Computed values

We ran r²SCAN on IrNb15S32 (P1) and found that its atomic volume is 20.8 A^3/atom.

We ran r²SCAN on YHfN2 (R-3m) and found that its atomic volume is 12.9 A^3/atom.

We ran r²SCAN on ZrCuAl (Imma) and found that its atomic volume is 16.2 A^3/atom.

We ran r2SCAN+rVV10 on Nd3BiTe2 (Cmmm) and found that its atomic volume is 32.4 A^3/atom.